Computed values

## HgZnSSe (space group P222_1, No. 17), (110) surface, 8.1 Å thick film
HISS results
E_vac − E_VBM: 6.5 eV

## Mg2AgAuO4 (space group Cmmm, No. 65)
MS0 results
ΔE_f: -1.5 eV per atom

## Ba2SH2 (space group P-3m1), As substituting for S, 1 in 6
DFT-HSE06 results
total magnetic moment per cell: 1 Bohr magnetons

## Bi6MoO12 (space group R-3, No. 148), Ge-for-Bi substitution, on 1 of 18 sublattice sites
DFT-PBEsol results
remark: doubtful
calculated widest gap in the density of states around E_F: 1.645 eV